Computed values

near-interface W_In defect in a-Al2O3/In2O3(001) (bixbyite), at a depth of 6.6 Å from interface 1 in bixbyite In2O3 / HSE06 (remark: one site in one model; shallow levels aren't counted) / stable charge with the Fermi level at the VBM of bixbyite In2O3: 3 e / stable charge with the Fermi level at the CBM of bixbyite In2O3: 2 e